Computed values

At the PBEsol on HSE06 geometries level, an As atom occupying a Zn lattice site in wurtzite zinc monoxide [P63mc] (charge +2, spin 1/2, about C3v symmetry, nucleus: Zn with 4 O at 1.93 to 2.09 Å, 3.33 Å from the atom with the most spin, mean of 6 alike) (remark: this charge is never the stable one; the isotropic part lacks core polarization) shows an isotropic part of the zinc-67 hyperfine coupling of 7.64 MHz and a b(⁶⁷Zn) (hyperfine convention A∥ = a + 2b) of 0.67 MHz.